r2SCAN+U run on Mg2TiO4 in P4122 finished: formation enthalpy = -3.19 eV per atom [lab value: Mg2TiO4 (Fd-3m): formation enthalpy -2164 kJ/mol (298 K)]
r2SCAN run on Ni6CuZnN2 in Pm-3m finished: V/N = 10.2 A^3/atom
r2SCAN+rVV10 run on K3In2AlTe6 in I4/mcm, (110) surface finished: surface energy σ = 0.30 J m⁻²
r2SCAN run on KHfTi2N4 in R3m finished: formation enthalpy = -1.56 eV per atom
r2SCAN run on Gd2VO2Se2 (10-14) surface in R-3m finished: surface energy σ = 0.93 J m⁻²
the study of a defect (r2SCAN, against HSE06's band edges) run on hafnium zirconate in P-4m2, oxygen-site vacancy finished: energy to form one oxygen vacancy in the most reducing (O-poor) limit, with the Fermi level at the centre of the band gap = -2.28 eV
r2SCAN+rVV10 run on CsTh2As2P in P-3m1 finished: formation enthalpy = -1.32 eV per atom
r2SCAN run on Ca3MoO6 in R-3 finished: formation enthalpy = -2.95 eV per atom
r2SCAN run on KNbO3 in P-1 finished: area-averaged γ of the equilibrium crystal shape (ECS) = 0.41 J m⁻², Wulff area fraction of the main facet family = 25 %, flatness of the equilibrium crystal shape = 1.11, particle elongation (Gibbs–Wulff construction) = 1.85, sphericity of the equilibrium crystal shape = 0.86, energy of formation for a particle 5 nanometres in size = -2.680 eV per atom
HSE06 run on Bi3GeVMoO12 in P1 finished: calculated energy band gap = 3.16 eV
r2SCAN+rVV10 run on Pt2Au3GeTe12 in P2/m finished: formation enthalpy = -0.17 eV per atom
r2SCAN run on HfZrAl19B42 in Pm finished: calculated energy band gap = 0.00 eV
r2SCAN+rVV10 run on CdIn6SnTe8Se4 in P1 finished: density ρ = 5.56 g/cm³, energy above the lowest-energy combination of other phases = 52 meV atom⁻¹, cohesive energy of the solid = 3.01 eV per atom
r2SCAN run on Pd7RhS8 in P-4 finished: calculated minimum direct energy gap = 0.24 eV
r2SCAN+rVV10 run on Ba4AcAsS4 in I4/m finished: modulus of rigidity = 28 GPa, Young's modulus = 71 GPa
HSE06 with spin-orbit coupling run on BeTe in F-43m finished: calculated energy band gap = 2.35 eV [lab value: band gap 2.8 eV (indirect)]